Simulation summary

formula & space group & functional & volume [Å³ per atom] \\
\hline
AgCo$_3$NbTa & R3m & MACE-MPA-0 (machine-learned potential) & 14.0 \\